When SiTeSe (space group #9) is calculated with r2SCAN+rVV10, the K0 is 23 GPa.

When Ta4Rh7Pt9 (space group P4/mmm) is calculated with DFT (r2SCAN), the K0 is 281 GPa.

When CaZnWO₅ (space group #12) is calculated with DFT (r2SCAN), the K0 is 48 GPa.

When Ba₂Sr₂NiFeMo₂O₁₂ (space group #166) is calculated with DFT (r2SCAN), the K0 is 157 GPa.

When TaVNi (space group #63) is calculated with DFT (r2SCAN), the K0 is 210 GPa.

We ran r2SCAN+D4 on AlTiTe₃Cl (space group #10) and found that its K0 is 18 GPa.

When TiTaCr₂C₃ (space group #8) is calculated with DFT (PBEsol), the K0 is 250 GPa.

When Na₂Ta₃B₈ (space group #166) is calculated with DFT (r2SCAN), the K0 is 122 GPa.

We ran DFT (r2SCAN) on Cu₂SiS₃ (space group #44) and found that its K0 is 89 GPa.

We ran r2SCAN+rVV10 on BaLa₂O₂N (space group #164) and found that its K0 is 116 GPa.

We ran DFT (r2SCAN) on Cr₃TiS₆ (space group #163) and found that its K0 is 75 GPa.

When Pd₂IrAsTe₂ (space group #62) is calculated with DFT (r2SCAN), the K0 is 120 GPa.

When SrDy₃Si₄ (space group #11) is calculated with r2SCAN+rVV10, the K0 is 82 GPa.

When RbCa₃Ge₄ (space group #59) is calculated with DFT (r2SCAN), the K0 is 30 GPa.

When TiW4C5 (space group Amm2) is calculated with DFT (r2SCAN), the K0 is 353 GPa.

When Al₅Si₁₈C₂₀PN₄ (space group #6) is calculated with DFT (r2SCAN), the K0 is 221 GPa.

We ran DFT (r2SCAN) on ZrAs₂ (space group #140) and found that its K0 is 116 GPa.

We ran DFT (r2SCAN) on Ba₈Ru₄TaW₃O₂₄ (space group #221) and found that its K0 is 174 GPa.

We ran r2SCAN+rVV10 on NaAgNi₂V₂O₈ (space group #2) and found that its K0 is 88 GPa.

When PtSn₂O₆ (space group #136) is calculated with r2SCAN+rVV10, the K0 is 229 GPa.

We ran DFT (r2SCAN) on Ru₅Os₃PdPt (space group #160) and found that its K0 is 330 GPa.

When SrLa₂Ga₂O₇ (space group #139) is calculated with DFT (r2SCAN), the K0 is 168 GPa.

When Li₂MgO₂ (space group #73) is calculated with DFT (r2SCAN), the K0 is 89 GPa.

When Ta₃Re₂Au₂ (space group #139) is calculated with DFT (r2SCAN), the K0 is 257 GPa.